First-principles data

| formula | symmetry | case | theory | remark | result |
|---|---|---|---|---|---|
| In$_{5}$Ga$_{2}$P$_{7}$ | P1, no. 1 | - | HSE06 hybrid DFT | - | computed width of the largest electronic gap close to E$_{F}$ 1.649 eV; computed energy of the lowest unoccupied state relative to the highest occupied state 1.649 eV |
| TiAu$_{2}$Zn$_{2}$ | Cmcm, no. 63 | (001) facet, 6.5 Å slab | r2SCAN meta-GGA | - | work function 4.43 eV |
| Cu$_{2}$CdGeS$_{3}$Se | Cm, no. 8 | (010) facet, 11.7 Å slab | HSE03 | - | computed band gap 1.81 eV |
| Ba$_{2}$ScO$_{4}$ | I4/mmm, no. 139 | (001) facet, 19.8 Å slab | DFT-LDA | - | electronic density of states near the Fermi level (within about 0.2 eV) 1.200 states/eV per atom |
| beryllium telluride (BeTe) | P4$_{2}$/mnm, no. 136 | substitutional S impurity at the Te site, site fraction 1/16 | PBEsol+D3 | doubtful: it includes the strain energy of another functional's geometry | energy of substitution -1.27 eV |
| AuGeP$_{2}$ | I$\bar{4}$2d, no. 122 | (110) facet, 7.8 Å slab | HSE06 hybrid DFT | - | electron affinity (EA) 4.97 eV |
| Rb$_{2}$KRhCl$_{6}$ | P$\bar{3}$m1, no. 164 | (11$\bar{2}$0) facet, 10.5 Å slab | PET-OMat-S+D3(BJ) (machine-learned potential) | - | γ$_{surf}$ 0.22 J/m^2 |
| SnGe$_{5}$ | P6$_{3}$mc, no. 186 | substitutional P impurity at the Ge site (site 4 of 5), site fraction 1/40 | DFT (PBEsol) | doubtful: the moment doesn't fit the electron count, so bands are partly filled on this k-mesh | computed energy of the lowest unoccupied state relative to the highest occupied state 0.000 eV |
| Nb4AlB | P4/mcc | (101) surface, 5.8 Å film | HSE06 hybrid DFT | - | computed band gap 0.00 eV |
| tetragonal yttrium dicarbide | - | substitutional Si impurity at the C site, site fraction 1/16 | DFT-LDA | - | electronic density of states near the Fermi level (within about 0.4 eV) 0.271 states/eV per atom |
| Mg2Y3CrS8 | R-3m | neutral Mg vacancy, 28-atom cell | r²SCAN+rVV10 | - | total spin moment m$_{s}$ of the cell 4.035 μB; largest atomic spin magnetic moment 2.935 μB |
| Ca$_{2}$IrO$_{4}$ | Cmmm, no. 65 | neutral Ca monovacancy, 28-atom supercell | DFT-LDA | - | electronic density of states near the Fermi level (within about 0.4 eV) 0.530 states/eV per atom |